| crystal | case | functional | remark | result |
|---|---|---|---|---|
| CHOH* → HCO* + H* on Mo(110) | - | optB88-vdW//rev-vdW-DF2 | not checked against measurements | reaction energy (each species adsorbed separately) -1.51 eV |
| bare Ru(0001) | reaction Hf(OtBu)4 → C16H35HfO4* + H* (by C-H scission; Hf(OtBu)4 = tetrakis(tert-butoxo)hafnium), 1.57 nm² cell | rev-vdW-DF2//r²SCAN+rVV10 | not checked against measurements | reaction energy (from the separated reactants to the adsorbed products) -2.28 eV |
| the reaction CCHCHCCHC(C)O* → CCHCHCCHCO* + C* on Rh(211) | - | optB88-vdW//rev-vdW-DF2 | not checked against measurements | reaction energy (each species adsorbed separately) -0.67 eV |
| amorphous SiO2 with 4.1 OH per nm², carrying the product of O-H* + Ru(EtCp)(dmpd) → O-Ru(EtCp)* + Hdmpd | reaction Ru(EtCp)* + H2 → RuH(EtCp)* + H* (with that H on an atom that held the fragment), 1.45 nm² cell | rev-vdW-DF2//r²SCAN+rVV10 | not checked against measurements; one patch of a glass that a learned potential made; the precursor's own reaction is doubtful; the product is barely a minimum; the reference surface isn't in its lowest form; the reference surface relaxed to a lower form; the slab has a lower form | reaction energy (from the separated reactants to the adsorbed products) 0.50 eV |
| bare W(110) | reaction CH3O3S* → CH3O2S* + O* at a full inhibitor layer of methanesulfonic acid (bound by MeSO3H → CH3SO3* + ½ H2; 6.1 per nm²), 1.48 nm² cell | RPBE//r²SCAN+rVV10 | r2SCAN+rVV10 missed its lab check on layers' densities and losses; the products may lie far above their lowest places | reaction energy (to the adsorbed products) -0.70 eV |
| CN_ad → Cad + N_ad on the (111) surface of Ni | - | optB88-vdW//rev-vdW-DF2 | not checked against measurements | reaction energy (each species adsorbed separately) 0.45 eV |